1. SnTiBa$_{2}$O$_{6}$ (No. 123), +1.2% strain applied along the [001] axis: SCAN electron effective mass 0.39 electron masses
2. PbZrSr$_{2}$O$_{6}$ (No. 25): PBEsol electron effective mass 0.29 electron masses
3. TiZr$_{2}$HfO$_{8}$ (No. 35), -1.5% biaxial strain parallel to (001): r²SCAN (remark: doubtful) electron effective mass 1.41 electron masses
4. gamma-Zn3P2O8 (P21/c), +2% uniaxial strain along [010]: PBEsol electron effective mass 0.43 electron masses
5. calcite-type gallium borate (No. 167), +1% biaxial strain parallel to (10$\bar{1}$0): r²SCAN electron effective mass 0.56 electron masses
6. SnHfCl$_{8}$ (No. 3), -4.5% strain applied along the [100] axis: PBE (remark: doubtful) electron effective mass 3.62 electron masses
7. Hf3ZrO8 (P-42m), -0.5% biaxial strain in the (001) plane: PBE electron effective mass 0.96 electron masses
8. hexagonal diamond silicon (No. 194): PBEsol electron effective mass 0.27 electron masses; vs measured: Si (phase not stated): electron mass 0.19 m_e (lowest value of the anisotropic mass)